We ran PBEsol on AlB4N4P [R3m] and found that its C33 is 682.2 GPa, its C44 is 147.4 GPa, its Poisson's ratio (Hill) is 0.224, its theoretical Vickers hardness (H_v, empirical model) is 26.08 GPa, its aggregate compressional wave velocity V_P is 12.09 km/s and its transverse wave speed c_T in a polycrystalline solid is 7.213 km/s.